Calculated properties

(-111) triclinic C24H26Cd2N4O10 surface (P-1, triclinic), terminated by H over 2 H, from the bulk band edges by r2SCAN+rVV10 => electron affinity χ 2.59 eV
MgCdSi2P4 (I-4), (101) surface, ending in half a plane of Cd over P, from the bulk band edges by DFT (r2SCAN) => electron affinity χ 4.13 eV